DFT results

1. low-density amorphous InGaZnO4 (5.53 g/cm³), O atom (bonded to 2 In and 1 Ga; 2.79 Å from the defect) at interstitial H (charge -1; as H on metal; nearest metals In at 1.7 Å, Ga at 2.9 Å, In at 2.9 Å, Ga at 3.4 Å and Ga at 3.5 Å): HSE06 on r²SCAN geometries (remark: such values missed their lab check; a learned potential made the glass; usually not the lowest form at this charge; includes a lasting rearrangement of the glass) ¹⁷O quadrupolar coupling constant C_Q 4.28 MHz